According to DFT-HSE06, InIr2Ta [P4/mmm] has an electronic density of states near the Fermi level (within about 0.2 eV) of 0.462 states/eV per atom and a mean carrier speed at the Fermi energy of 6.286 10⁵ m/s.
At the DFT-r2SCAN level, CoCsS2 [Immm] shows an electronic density of states near the Fermi level (within about 0.2 eV) of 0.416 states/eV per atom, a DOS spin polarization near E_F of 58.78 % and a max. atomic spin moment m_s of 2.465 μB.
According to DFT-PBEsol, PtS2 [Pnnm] (on the lattice of NiS2) has an electronic density of states near the Fermi level (within about 0.2 eV) of 0.620 states/eV per atom.
At the WC level, Nb3Al [P4/mmm] shows an electronic density of states near the Fermi level (within about 0.2 eV) of 0.666 states/eV per atom.
At the rVV10 level, WSnS2Se2 [P-3m1] shows an electronic density of states near the Fermi level (within about 0.2 eV) of 0.308 states/eV per atom.
At the optB88-vdW level, VB2 (vanadium diboride) [R-3m] shows an electronic density of states near the Fermi level (within about 0.2 eV) of 0.197 states/eV per atom.
At the DFT (LDA) level, Cd2GeO4 (cadmium orthogermanate) [I4/mmm] (using the Pb2GeO4 cell parameters) shows an electronic density of states near the Fermi level (within about 0.2 eV) of 0.160 states/eV per atom.
At the SOGGA level, Ag2S3 [R-3m] (7.5 GPa) shows an electronic density of states near the Fermi level (within about 0.2 eV) of 0.407 states/eV per atom.
According to DFT (LDA), AgCu2Ru [P2/m] (using the NiAgCu2 cell parameters) has an electronic density of states near the Fermi level (within about 0.2 eV) of 0.643 states/eV per atom and a mean carrier speed at the Fermi energy of 3.944 10⁵ m/s.
At the DFT-PBEsol level, Ca2Ti2O5 [P4/mmm] shows an electronic density of states near the Fermi level (within about 0.2 eV) of 0.362 states/eV per atom, a shear modulus (VRH average) of 71.73 GPa, an aggregate Young's modulus Y (VRH) of 186.0 GPa, a second-order elastic constant C11 of 331.0 GPa, a second-order elastic constant C12 of 167.7 GPa and a second-order elastic constant C13 of 69.32 GPa.
At the DFT (LDA) level, AlB2-type hafnium diboride (+3% [0001] uniaxial strain) shows an electronic density of states near the Fermi level (within about 0.2 eV) of 0.098 states/eV per atom, an E_strain of 11.14 meV per atom and a σ (uniaxial, tension positive) of 12.62 GPa.
At the vdW-DF-C09 level, Cu4MgTi3 [R-3m] shows an electronic density of states near the Fermi level (within about 0.2 eV) of 0.906 states/eV per atom, a DOS spin polarization near E_F of 3.66 % and a max. atomic spin moment m_s of 0.758 μB.
At the DFT-PBEsol level, CuNi2Sn [Amm2] shows an electronic density of states near the Fermi level (within about 0.2 eV) of 0.615 states/eV per atom.
According to SOGGA, BaP2Ti [P4/nmm] has an electronic density of states near the Fermi level (within about 0.2 eV) of 0.117 states/eV per atom.
At the HSE12s level, YCo2B2 [I4/mmm] shows an electronic density of states near the Fermi level (within about 0.2 eV) of 0.247 states/eV per atom.
At the DFT (LDA) level, NbRu2Cu [P4/mmm] (on the lattice of NbRu2Pt) shows an electronic density of states near the Fermi level (within about 0.2 eV) of 1.102 states/eV per atom and a mean carrier speed at the Fermi energy of 3.093 10⁵ m/s.
According to r2SCAN+SOC, B2Os3Y [P6/mmm] has an electronic density of states near the Fermi level (within about 0.2 eV) of 0.537 states/eV per atom.
At the rev-vdW-DF2 level, SSe3SnTi [Cm] (biaxial ε_∥ = -1%, (100) plane) shows an electronic density of states near the Fermi level (within about 0.2 eV) of 0.262 states/eV per atom, an E_strain of 1.609 meV per atom and an average in-plane stress (tensile positive) of -1.090 GPa.
At the DFT-PBEsol level, Cu3Li [Pm-3m] (using the AuCu3 cell parameters) shows an electronic density of states near the Fermi level (within about 0.2 eV) of 0.339 states/eV per atom, a shear modulus (VRH average) of 28.20 GPa, an aggregate Young's modulus Y (VRH) of 72.96 GPa, a second-order elastic constant C11 of 78.17 GPa, a second-order elastic constant C12 of 49.34 GPa and a second-order elastic constant C44 of 44.09 GPa.
According to PBEsol+SOC, Fe2O3Pr2Se2 [I4/mmm] (biaxial ε_∥ = +1.5%, (001) plane) has an electronic density of states near the Fermi level (within about 0.2 eV) of 2.221 states/eV per atom, a max. atomic spin moment m_s of 3.091 μB and a magnitude of the largest atomic orbital magnetic moment of 1.813 μB.
According to rev-vdW-DF2, PtSe4W [C2/m] has an electronic density of states near the Fermi level (within about 0.2 eV) of 0.495 states/eV per atom.
According to optB86b-vdW, LaSb (lanthanum monoantimonide) [P4/mmm] (using the PuSb cell parameters) has an electronic density of states near the Fermi level (within about 0.2 eV) of 0.799 states/eV per atom and a mean carrier speed at the Fermi energy of 3.577 10⁵ m/s.
At the DFT-r2SCAN level, AlCoF6 [R-3] shows an electronic density of states near the Fermi level (within about 0.2 eV) of 0.643 states/eV per atom, a DOS spin polarization near E_F of -100 % and a max. atomic spin moment m_s of 3.260 μB.
According to GAM, CsRbIrCl4Br2 [I-4m2] (remark: doubtful: the average over energy may be far from the value at the Fermi level itself, and can even change the other way) has an electronic density of states near the Fermi level (within about 0.2 eV) of 0.759 states/eV per atom.